First-principles data

Task: estimate the DFT-r2SCAN result for the neutral Ga_Se defect (next to 2 Ga and 2 In) in ordered In1.5Ga1.5Se4 (space group R-3m) (28-atom cell).
Answer: mean outward shift of the defect site's first shell of neighbours -0.091 Å and largest shift of a host atom 0.522 Å

Q: What does DFT-r2SCAN give for the neutral V_S defect (site 2 of 3) in ordered ZnS0.5Se0.5 (space group Pm) (24-atom cell)?
A: The mean outward shift of the defect site's first shell of neighbours is -0.112 Å and the largest shift of a host atom is 0.670 Å.

Task: estimate the DFT-r2SCAN result for the neutral V_O defect (site 1 of 4) in Cu2NiSiO5 (space group C2/m) (36-atom cell).
Answer: mean outward shift of the defect site's first shell of neighbours -0.148 Å and largest shift of a host atom 0.424 Å

Q: What does DFT-r2SCAN give for a neutral N vacancy (next to 1 In, 4 Sc and 1 Y) in Y2Sc5InN8 (space group P4/mmm) (32-atom cell)?
A: The mean outward shift of the defect site's first shell of neighbours is 0.050 Å and the largest shift of a host atom is 0.188 Å.

Task: estimate the DFT-r2SCAN result for the neutral Vac_Rh defect (14-fold site) in Mg2VRh5B2 (space group P4/mbm) (40-atom cell) (remark: doubtful: a label or description may not fit the structure that was computed).
Answer: mean outward shift of the defect site's first shell of neighbours 0.020 Å and largest shift of a host atom 0.128 Å

Q: What does DFT-r2SCAN give for the neutral V_Mn defect in MnRh3Zn4 (space group P4/mmm) (32-atom cell)?
A: The mean outward shift of the defect site's first shell of neighbours is -0.053 Å and the largest shift of a host atom is 0.126 Å.

Q: What does DFT-r2SCAN give for the neutral V_Na defect in Na2PdH4 (space group I4/mmm) (28-atom cell)?
A: The mean outward shift of the defect site's first shell of neighbours is 0.123 Å and the largest shift of a host atom is 0.160 Å.

Q: What does DFT-r2SCAN give for the neutral V_P defect (site 2 of 3) in ordered In0.4Ga0.6P (space group C2) (30-atom cell)?
A: The mean outward shift of the defect site's first shell of neighbours is -0.147 Å and the largest shift of a host atom is 0.826 Å.